Computed values

[QSGW] Ag₃SiF₇ (space group Cm, no. 8): computed direct gap E_g,dir = 5.737 eV
[GGA-PBEsol] alpha-copper indium selenide, pressure: 4 GPa: wavenumber of the lowest-lying optical phonon at the Brillouin zone centre (negative if imaginary) = 47.15 cm^-1, κ_l,avg (300 K) = 6.460 W m-1 K-1, lattice thermal conductivity κ_⊥ (normal to c) at 300 K = 6.520 W m-1 K-1, c-axis phonon thermal conductivity κ_ph at T = 300 K = 6.340 W m-1 K-1, lattice thermal conductivity (κ_xx + κ_yy + κ_zz)/3 at 300 K with one isotope per element = 6.536 W m-1 K-1 [expt.: CuInSe2 (I-42d) at ambient pressure: thermal conductivity = 0.086 W/(cm K), or 8.6 W/(m K) (273 K); CuInSe2 (chalcopyrite, I-42d) at ambient pressure: thermal conductivity = 3.7 W/(m K) (300 K)]
[optB86b-vdW] BaPtGaSn₂ (space group I4mm, no. 107): mean atomic volume = 25 Å^3/atom
[HISS] SrCaNi2Ag2Si4 (space group C222): polycrystalline shear wave velocity = 3.016 km/s, Debye temperature from elastic wave velocities = 385.2 K
[HSE12s] AgCoP (space group F4̄3m, no. 216): mean atomic volume = 17 Å^3/atom
[SevenNet-0 (machine-learned potential)] Nb2CuC (space group R-3m): wavenumber of the lowest-lying optical phonon at the Brillouin zone centre (negative if imaginary) = 109.2 cm^-1
[HSE] MgCdAl₄O₈ (space group F4̄3m, no. 216) (remark: doubtful: it includes the strain energy of another functional's geometry): ΔE_f = -2.8 eV per atom
[r²SCAN+D3(BJ)] Re4S3Se5 (space group P3m1) (remark: doubtful: two programs disagree under rVV10): cell parameter along the c axis = 24.62 angstrom
[revTPSS] LiCaZnF6 (space group P312), on the lattice of LiSrZnF6 (remark: doubtful: a missing or small moment may come from starting with too little spin, or none): computed bandgap = 0.0 eV
[vdW-DF2] Ba₅P₄ (space group Cmce, no. 64), biaxial ε_∥ = +1.5%, (001) plane: energy relative to the unstrained structure = 3.220 meV atom⁻¹, mean in-plane stress σ_∥ (positive = tensile) = 1.016 GPa
[GGA-PBEsol] CoInSn₄ (space group P4/mmm, no. 123) (remark: without LO-TO splitting): ω_max(Γ) = 166 cm^-1
[r²SCAN] Pd2Ni (space group I4/mmm) (remark: doubtful: the result may have an error that comes from the set-up or the analysis): wavenumber of the lowest-lying optical phonon at the Brillouin zone centre (negative if imaginary) = -52.53 cm^-1
[N12] GaB2NAs2 (space group P3m1) (remark: doubtful: the gap is so narrow that the bands may be crossed or inverted): computed bandgap = 0.1 eV
[PET-OMat-S (machine-learned potential)] Ca₃Nb₂O₈ (space group C2/m, no. 12): max. Γ phonon freq. (computed cell) = 861.4 cm^-1
[r²SCAN] W₃Mo (space group P4/mmm, no. 123): Debye temperature from elastic wave velocities = 394.5 K
[r²SCAN] Rb₂NaInI₄ (space group P2/m, no. 10), biaxial ε_∥ = -1.5%, (100) plane (remark: without LO-TO splitting): ω_max(Γ) = 114 cm^-1
[GGA-PBEsol] MnGaSn (space group I4mm, no. 107), biaxial ε_∥ = +1.5%, (001) plane: mean atomic volume = 17 Å^3/atom
[GGA-PBEsol] Al2B4N3P3 (space group C222), +3% uniaxial strain along [100], other dimensions held: energy relative to the unstrained structure = 11.43 meV atom⁻¹, uniaxial stress (tension positive) = 12.05 GPa
[MACE-MPA-0 (machine-learned potential)] CoGeN₂ (space group P6₃/mmc, no. 194) (remark: doubtful: it relaxed to a cell whose proportions differ from the given one's by over 8%): K_0 = 92 GPa
[GGA-PBEsol] Mg₂Cd₂HgTe₅ (space group Imm2, no. 44): electron band mass = 0.09 m_e
[GGA-PBEsol] germanium (Ge) (space group P4₃2₁2, no. 96) (remark: doubtful): average high-frequency dielectric constant = 37.24, direction-averaged n(0) = 6.103 [expt.: Ge (amorphous): refractive index = 4 (long-wavelength limit); Ge (diamond, Fd-3m): electronic permittivity = 16 (298 K)]
[HSE] Sc₂ZrPdPt₂ (space group C2/c, no. 15), biaxial ε_∥ = -1%, (001) plane: computed bandgap = 0.0 eV
[rVV10] SnWMoTe6 (space group Cm) (remark: without LO-TO splitting): ω_max(Γ) = 238 cm^-1
[GGA-PBEsol] WRuAl₂ (space group I4/mmm, no. 139): product of resistivity and electron mean free path, averaged over directions = 7.172 10⁻¹⁶ Ω m², basal-plane ρλ = 6.930 10⁻¹⁶ Ω m², out-of-plane (c-axis) ρλ product = 7.708 10⁻¹⁶ Ω m², Poisson's ratio (Hill) = 0.364, longitudinal sound speed in the polycrystalline material = 5.446 km/s, polycrystalline shear wave velocity = 2.519 km/s
[PET-OMAD-S (machine-learned potential)] thallium thiogallate (TlGaS₂) (space group I4/mcm, no. 140): wavenumber of the lowest-lying optical phonon at the Brillouin zone centre (negative if imaginary) = -52.01 cm^-1
[GW (G0W0@r²SCAN)] MgCd₅S₂Te₄ (space group P3m1, no. 156), pressure: 6 GPa: computed bandgap = 1.3 eV
[r²SCAN] lithium silicofluoride (Li₂SiF₆) (space group P3̄1m, no. 162), in the unit cell of Li₂TiF₆ (remark: doubtful: two programs disagree under PBEsol): wavenumber of the lowest-lying optical phonon at the Brillouin zone centre (negative if imaginary) = -76.68 cm^-1
[HSE] Ca₃ZnAl₃Cd₂ (space group P6̄2m, no. 189): computed bandgap = 0.0 eV
[vdW-DF-cx] NaAlAsH (space group P6₃mc, no. 186): computed bandgap = 2.0 eV
[SOGGA] SiGeS₂Se₂ (space group Imma, no. 74) (remark: doubtful): average high-frequency dielectric constant = 5.693, direction-averaged n(0) = 2.386
[PET-OMAD-S (machine-learned potential)] BaMg₂H₆ (space group P4/mmm, no. 123): Voigt–Reuss–Hill shear modulus = 21.92 GPa, VRH Young's modulus = 55.89 GPa, single-crystal elastic constant C11 = 75.46 GPa, single-crystal elastic constant C12 = 13.34 GPa, single-crystal elastic constant C13 = 28.94 GPa, single-crystal elastic constant C33 = 82.35 GPa
[r²SCAN] SnGeO₄ (space group I4̄m2, no. 119), pressure: 20 GPa: mean atomic volume = 11 Å^3/atom